Simulation summary

gaseous SiCl3, name: silicon trichloride by G0W0@ωB97X-D3(BJ)//ωB97X-D3(BJ) (remark: not checked against measurements) => ionisation energy of occupied level 7, counted from the highest, degenerate levels grouped 14.9 eV, ionisation energy of occupied level 8, counted from the highest, degenerate levels grouped 17.5 eV, ionisation energy of occupied level 9, counted from the highest, degenerate levels grouped 18.0 eV, ionisation energy of occupied level 10, counted from the highest, degenerate levels grouped 25.7 eV, ionisation energy of occupied level 11, counted from the highest, degenerate levels grouped 26.7 eV
BAs in F-43m, no. 216, in shear on (110) along [1-10], other stresses relaxed by RPBE => true shear stress τ at γ = 42% 22.0 GPa, true shear stress τ at γ = 45.5% 21.7 GPa, true shear stress τ at γ = 49% 20.8 GPa
first intermediate of Si-N bond cleavage by H3PO4 in the silicon nitride cluster model SiF3-NHSiH3 in water, 4 further explicit waters, etchant at 1 mol/L, associative path; at this point: adduct by B3LYP-D4/C-PCM => interatomic distance r(Si-N) for the bond to the departing group 1.705 angstrom, silicon–oxygen distance in the new bond 1.818 angstrom, angle between the newly bound group and the leaving group at the reaction center 88 degrees
amorphous In-Ga-Zn oxide (In:Ga:Zn = 3:1:1), O atom (neighbours Ga at 1.89 Å (which has 4 O), Zn at 2.03 Å (4 O), In at 2.23 Å (5 O), In at 2.39 Å (6 O)), defect-free, quenched sample 5, 1 eV broadening, energy scale calibrated to ZnO's measured peak by r²SCAN with half a core hole (remark: such values missed their lab check; a learned potential made the glass) => oxygen K-edge XAS onset (0.25 Mb cross-section threshold) 531.57 eV, centroid energy of the O K-edge absorption spectrum between 528 and 548 eV 538.63 eV, oxygen K-edge absorption peak energy (1st of 3 peaks) 533.6 eV, O K-edge absorption peak energy (2nd of 3 peaks) 539.2 eV, energy of the 3rd of 3 peaks in the O K-edge XAS spectrum 542.1 eV
α-cristobalite SiO2(101) surface with 4.9 single silanol groups per nm², N atom (in C8H17CoN2; bonded to 2 C and Co; accepting an H bond from O; one of 2 alike) of the adsorbed product of the step O-H* + Co(iPr-amd)2 → O-Co(iPr-amd)* + HiPr-amd (iPr-amd = N,N'-diisopropylacetamidinato), coverage 0.61 per nm² by r²SCAN on r²SCAN+rVV10 geometries (remark: the product may have lower forms) => N Bader charge (ground state) -1.31 e, Bader charge on N in the core-hole state, including the charge of the hole -1.22 e, increase in the adsorbate's Bader electron population with the core hole (an overestimate of the charge transfer) 0.18, peak-to-peak variation of the initial-state nitrogen 1s shift among like atoms 0.08 eV
hexagonal La2O3 in P-3m1, no. 164, Co_La center, charge +3, spin 5/2, about Cs symmetry, nucleus: Co with 4 O at 1.79 to 1.83 Å, part of the defect and with the most spin by PBEsol on HSE06 geometries (remark: not checked against measurements; a lower, rearranged state exists; not a gapped ground state in this method) => quadrupolar coupling constant C_Q of ⁵⁹Co 49.7 MHz
Ru(0001), with a quarter layer of O in hcp hollows (2×2), band of the umbrella of CH3 bonded to Ru (one mode per cell) at the reacting site after the step Pt(MeCp)Me3 → Pt(MeCp)Me2* + Me*, 1.0 nm² cell by rev-vdW-DF2 (remark: not checked against measurements; the product may have lower forms) => IR band intensity per simulation cell (electric field along the surface normal) 0.4 km/mol
OH/H-terminated Ge(100)-(2×1) (one of each per dimer, all OH on the same side of the dimer row), band of the C-H stretch of CH2 bonded to C and N (the higher in wavenumber of 2 such; one mode per cell) at the reacting site after the step O-H* + Hf(NEtMe)4 → O-Hf(NEtMe)3* + HNEtMe, 1.3 nm² cell by PBEsol (remark: not checked against measurements; the product may have lower forms) => IR band intensity per simulation cell (electric field along the surface normal) 1.3 km/mol
NiAl in Pm-3m, no. 221, kink in the step along [1-11] on the (110) surface, unreconstructed, from the vicinal (6 5 -2) surface with kinks 8.3 Å apart and terraces 7.7 Å wide, the sort of kink that has 0.5 fewer Al atoms than the crystal and its terraces would have, for the Al atom with 11 neighbours within 2.98 Å by PBEsol => outward relaxation perpendicular to the vicinal surface relative to the bulk-terminated position 0.15 angstrom, average change from bulk in the lengths of bonds to neighboring atoms 1.2 %
splitting of surface-bound N2O into surface-bound NO and N on the rhodium (111) surface already carrying 1.9 cyclopentadienyl ligands per square nanometer, 1.57 nm² cell by RPBE//rev-vdW-DF2 => activation barrier for the back reaction starting from separately adsorbed products 1.91 eV, transition-state energy referenced to the vapor-phase reactant 0.41 eV
the reaction CH3OH* → CH2OH* + H* on Mo(321) precovered with 3.0 (CH3)3CN per nm², 1.67 nm² cell by RPBE//rev-vdW-DF2 (remark: the layer has a lower arrangement that the search missed; the layer rearranges into a higher form than its reference, and a lower one may exist; the search may have missed a lower arrangement of the layer; any barrier to entering the layer is left out) => transition-state energy referenced to the vapor-phase reactant 1.34 eV
amorphous In-Ga-Zn oxide (In:Ga:Zn = 5:1:3), O atom (bonded to 1 In and 2 Zn; to 2 In and 2 Zn without the defect; 2.46 Å from the defect) at an O vacancy with one H 2.4 Å away (charge -1; as H on metal; the missing O was bonded to 2 In, 1 Ga and 1 Zn; the metals nearest to the vacant site are In at 1.5 Å, In at 1.8 Å, Zn at 2.6 Å, Ga at 2.9 Å and Zn at 3.7 Å) by HSE06 on r²SCAN geometries (remark: such values missed their lab check; a learned potential made the glass; it may ionize in a larger cell; metals trap two of the electrons, and in HSE06 such forms are almost never as stable as charge +1) => electric quadrupole coupling constant C_Q of the O-17 nucleus 3.52 MHz
Cu in Fm-3m, no. 225, randomly placed Rh atoms on Cu sites, 2.9 per 100 lattice sites, atoms at rest, averaged over directions by LDA + Kubo-Greenwood on PBEsol geometries => residual electrical resistivity 9.7 μΩ-cm, specific residual resistivity of the defects ρ_0/c 3.4 μΩ cm per % of sites
originally bare monoclinic HfO2(-111) to which HF has been added at 0.8 per nm², recoil ejection of HfF from the surface, kick along the outward normal to the group HfF as a whole with ligands that it shared with its neighbours, which has 6 Hf-O and 1 F-Hf bonds to the surface and whose Hf lies 1.71 Å below the highest atom, 1.31 nm² cell at 0 K, one trajectory after a recoil of 16.88 eV, the departing fragment being the kicked atoms with any ligands that hung on them, less any that have broken away by r²SCAN molecular dynamics (remark: may be off, as the trajectory didn't conserve energy well) => kinetic energy of the departing fragment along the surface normal at t = 13.3 fs 14.89 eV, kinetic energy of the departing fragment along the surface normal at t = 26.8 fs 11.63 eV, kinetic energy of the departing fragment along the surface normal at t = 43.3 fs 8.37 eV, kinetic energy of the departing fragment along the surface normal at t = 62.8 fs 5.43 eV, kinetic energy of the departing fragment along the surface normal at t = 86.8 fs 2.89 eV, kinetic energy of the departing fragment along the surface normal at t = 119.8 fs 1.94 eV
host O atom near the interface of HfO2 on Si(001), 0.1 Å into the amorphous HfO2 from interface 2, the lower (001) face of Si against HfO2, total charge +1, reaction: H in a bond of the channel → H on the interface's O by HSE06 + transition-state theory with a kT/h prefactor (remark: one path at one site in one model; an end point may not be fully relaxed; more than one step, with one saddle converged; not checked against measurements) => common logarithm of the forward rate coefficient in s⁻¹, with zero-point correction, at 125 °C -4.1, common logarithm of the forward rate coefficient in s⁻¹, with zero-point correction, at 400 °C 3.1
reactant complex of the gas-phase ligand exchange Cu(iPr-amd) + Al(N(CH3)2)3 → Cu(N(CH3)2) + Al(N(CH3)2)2(iPr-amd), singlet; iPr-amd: N,N'-diisopropylacetamidinate by PBE0-D3(BJ)//ωB97X-D3(BJ) (remark: not checked against measurements) => H(298 K) − ΣH(free reactants, 298 K) -159.2 kJ/mol
amorphous In-Ga mixed oxide with a molar In-to-Ga ratio of 1:2, O atom (bonded to 3 Ga; to 1 In and 3 Ga without the defect; 2.57 Å from the defect) at interstitial H (charge -1; as H on metal; nearest metals Ga at 1.6 Å, In at 2.1 Å, Ga at 2.8 Å, Ga at 2.8 Å and Ga at 2.8 Å) by HSE06 on r²SCAN geometries (remark: such values missed their lab check; a learned potential made the glass; usually not the lowest form at this charge) => electric quadrupole coupling constant C_Q of the O-17 nucleus 4.28 MHz
non-crystalline In–Ga–Zn oxide with [In]:[Ga]:[Zn] = 1:1:4, O atom (bonded to 1 In and 3 Zn; 3.47 Å from the defect) at an O vacancy (charge 0; the missing O was bonded to 3 Zn; nearest metals Zn at 1.6 Å, Zn at 1.7 Å, Zn at 2.1 Å, Zn at 3.0 Å and Zn at 3.0 Å) by LAK on r²SCAN geometries (remark: such values missed their lab check; a learned potential made the glass) => electric quadrupole coupling constant C_Q of the O-17 nucleus 2.17 MHz
amorphous InGaZnO4, O atom (bonded to 1 In, 2 Ga and 1 Zn; 2.59 Å from the defect) at an O vacancy holding one H (charge -1; as H on metal; the missing O was bonded to 2 Ga and 1 Zn; nearest metals Ga at 1.5 Å, Ga at 1.5 Å, Zn at 2.0 Å, Zn at 3.8 Å and In at 3.8 Å) by r2SCAN (remark: such values missed their lab check; a learned potential made the glass; metals trap two of the electrons, and in HSE06 such forms are almost never as stable as charge +1) => electric quadrupole coupling constant C_Q of the O-17 nucleus 3.87 MHz, asymmetry η_Q of the quadrupole coupling tensor 0.89
sinoite (Si2N2O), (O_N + N_O) complex, charge -1, spin 1/2, about C1 symmetry, nucleus: N with 3 Si at 1.72 to 1.75 Å, 1.75 Å from the atom with the most spin, the lower in isotropic coupling's size of 2 such by HSE06 (remark: this charge is never the stable one) => site-projected net spin of p character (PAW sphere) 0.033 electrons
non-crystalline In–Ga–Zn oxide with [In]:[Ga]:[Zn] = 3:2:1, O atom (bonded to 3 In and 1 Zn; 1.65 Å from the defect) at interstitial H (charge +1; as a hydroxyl; nearest metals Ga at 2.4 Å, Zn at 2.4 Å, Zn at 2.6 Å, In at 2.6 Å and In at 2.7 Å) by r2SCAN (remark: such values missed their lab check; a learned potential made the glass) => electric quadrupole coupling constant C_Q of the O-17 nucleus 4.60 MHz, asymmetry η_Q of the quadrupole coupling tensor 0.66
isolated Cl atom on suspended monolayer h-BN with one N monovacancy, the relaxed defect's two sides differ, and one is called the upper, at the transition state for passing through by r²SCAN+rVV10 => frozen-sheet ν̃_harm of the highest guest mode 500 cm-1, 2nd highest harmonic vibrational frequency of the guest (sheet fixed) 428 cm-1, ν̃ of the 3rd highest guest mode (rigid sheet, harmonic, imaginary as negative) -145 cm-1
the first transition state in the aqueous cleavage of the Si-Si bond of SiH(OSiH3)2-SiH3 (a cluster model of silicon's native oxide) by NH2O⁻, 3 further explicit waters, etchant at 1 mol/L, associative path; at this point: Si-O forms and H transfer by B3LYP-D4/C-PCM => length of the Si–Si bond to the leaving group 2.342 angstrom, unsigned wavenumber of the imaginary mode 173 cm-1, Si···O distance for the bond being formed 2.298 angstrom, angle θ between the incipient bond and the bond to the leaving group (LG) 78 degrees
the aqueous cleavage of the Si-O bond of Si(CH3)(OH)2-OSiH3 (a cluster model of a low-k organosilicate) by HF, no further explicit waters, etchant at 1 mol/L, associative path by DLPNO-CCSD(T)/CBS//B3LYP-D4 plus ωB97M-V/SMD solvation (remark: this method missed its lab check) => Gibbs energy of activation at 25 °C taken as the largest increase from the reactants or any preceding minimum 108.1 kJ/mol, log₁₀(k_TST/s⁻¹) per bond (25 °C, [etchant] = 1 M) -6.1